DFT results

compound	symmetry	case	theory	density of states within about 0.2 eV of the Fermi level [states/eV per atom]
monoclinic ordered Ta0.6Nb0.4C	C2/m	+2.4% biaxial strain in the (010) plane	AM05	0.344